DFT results

Al3Hf (space group I4/mmm, No. 139), off-stoichiometric, +0.2 at.% Al, Strukturbericht D0_22 by RPBE + dilute-defect thermodynamics (remark: the same calculation in r2SCAN missed its lab check on diffusion in compounds; a lower path may exist) → effective Ea of diffusion by the divacancy mechanism at 300 °C, c direction, sum of formation and migration energies 4.62 eV, effective activation energy of Hf interstitial diffusion along the c axis at 300 °C (formation + migration) 5.86 eV